r²SCAN+D3(BJ) gives ScOCl (C2/m) (remark: doubtful) a hole mass (harmonic mean over directions) of 1.510 m_e.

TPSS predicts that Bi2Si3O9 (P63/m) has a hole mass (harmonic mean over directions) of 2.037 m_e.

r²SCAN predicts that brookite titanium dioxide (Pbca, no. 61) (biaxially strained by +1.5% in the (001) plane) has a hole mass (harmonic mean over directions) of 1.575 m_e, an energy relative to the unstrained cell of 4.629 meV/atom and a mean in-plane stress, positive in tension of 4.845 GPa. Experimentally, unstrained TiO2 (anatase, I41/amd) has a hole mass of 0.8 m_e.

AM05 gives KPSr (P4/nmm, no. 129) a hole mass (harmonic mean over directions) of 0.935 m_e.

r²SCAN-L predicts that Cu2HgSiSSe3 (Cm) (remark: doubtful: the gap is so narrow that the bands may be inverted) has a hole mass (harmonic mean over directions) of 0.251 m_e.

r²SCAN+D3(BJ) predicts that C2H6Cl5SeTa (Cmc21, no. 36) (P = 1 GPa) has a hole mass (harmonic mean over directions) of 3.586 m_e.

r²SCAN+rVV10 predicts that S6SnTiZr (P-31c, no. 163) has a hole mass (harmonic mean over directions) of 0.765 m_e.

r²SCAN+D3(BJ) gives C5H12N2S (P21/c) (at 0.5 GPa) a hole mass (harmonic mean over directions) of 3.136 m_e.

GLLB-SC predicts that CdN2Si (I-42d, no. 122) (biaxially strained by -2.4% in the (001) plane) has a hole mass (harmonic mean over directions) of 1.089 m_e.

PBEsol predicts that BaHgP2Sr (Cmc21, no. 36) has a hole mass (harmonic mean over directions) of 0.249 m_e.

r²SCAN predicts that orthorhombic bismuth selenide ([010]–[001] shear strain: +1.5%) has a hole mass (harmonic mean over directions) of 0.562 m_e, an energy relative to the unstrained cell of 0.449 meV/atom and a shear stress of 0.323 GPa. When unstrained Bi2Se3 (R-3m) is measured, the hole mass is 0.12 m_e.

r²SCAN+D3(BJ) predicts that C10H4Br2N4S4 (P21/c) has a hole mass (harmonic mean over directions) of 1.109 m_e.

HSEsol predicts that carbon diselenide (P42/mnm, no. 136) ([110]–[001] shear strain: +1.5%) (remark: doubtful) has a hole mass (harmonic mean over directions) of 0.911 m_e.

rev-vdW-DF2 predicts that PdS6Zr2 (P-1, no. 2) has a hole mass (harmonic mean over directions) of 0.651 m_e.

BEEF-vdW predicts that silica (P212121, no. 19) (biaxially strained by -1% in the (010) plane) has a hole mass (harmonic mean over directions) of 1.991 m_e.

PBEsol predicts that InGa4AlP6 (Pmm2) (+1% uniaxial strain along [001]) has a hole mass (harmonic mean over directions) of 0.241 m_e, an energy relative to the unstrained cell of 0.538 meV/atom and a uniaxial stress, positive in tension of 0.890 GPa.

r²SCAN+rVV10 predicts that C6H18Cr2N12 (R-3, no. 148) (ε = +1.6% along [1-100], all other strain components zero) (remark: doubtful) has a hole mass (harmonic mean over directions) of 7.296 m_e.

WC predicts that α-PbO2-type SnO2 (Pbcn) (remark: doubtful) has a hole mass (harmonic mean over directions) of 2.201 m_e.

SCAN predicts that Cs2FH5Sn (I4mm, no. 107) has a hole mass (harmonic mean over directions) of 1.450 m_e.

MGGAC predicts that Ca6I6O2S (P-31m, no. 162) has a hole mass (harmonic mean over directions) of 0.661 m_e.

rVV10 predicts that C20H8S2 (P21/c, no. 14) (P = 6 GPa) has a hole mass (harmonic mean over directions) of 8.982 m_e.

r²SCAN gives CaZrO3 (R-3c) a hole mass (harmonic mean over directions) of 0.779 m_e.

GLLB-SC gives ordered Si0.5Sn0.5 (I-4, no. 82) (biaxially strained by -1.6% in the (001) plane) a hole mass (harmonic mean over directions) of 0.137 m_e.

rev-vdW-DF2 predicts that In2Ga2Te3Se3 (Cm) (on the lattice of In2Ga2Te3S3) (remark: doubtful: the gap is so narrow that the bands may be inverted) has a hole mass (harmonic mean over directions) of 0.385 m_e.

PBEsol gives ordered AlP0.2Sb0.8 (R3m, no. 160) (biaxially strained by +0.5% in the (0001) plane) (remark: doubtful: the gap is so narrow that the bands may be inverted) a hole mass (harmonic mean over directions) of 0.188 m_e.

r²SCAN gives BaRhO6Cl (P312) (remark: doubtful: two programs disagree under PBEsol) a hole mass (harmonic mean over directions) of 2.838 m_e.

PBEsol+D3(BJ) predicts that Ga4Al4P5As3 (Pmm2) has a hole mass (harmonic mean over directions) of 0.241 m_e and a median energy of the optical transitions of 4.337 eV.

r²SCAN predicts that ScTiO3 (Pmn21) (remark: doubtful: the gap is so narrow that the bands may be inverted) has a hole mass (harmonic mean over directions) of 1.696 m_e.

PBEsol predicts that CdPb4S4Se (R3m, no. 160) has a hole mass (harmonic mean over directions) of 0.193 m_e.

LDA gives Cu3K2P2Rb (R-3m, no. 166) a hole mass (harmonic mean over directions) of 0.866 m_e.

r²SCAN gives Ba8GeP8Sn3 (P1, no. 1) (biaxially strained by -2.4% in the (001) plane) a hole mass (harmonic mean over directions) of 0.612 m_e, an energy relative to the unstrained cell of 9.690 meV/atom and a mean in-plane stress, positive in tension of -2.050 GPa.

r²SCAN gives KBiHf2O6 (Amm2) a hole mass (harmonic mean over directions) of 1.756 m_e.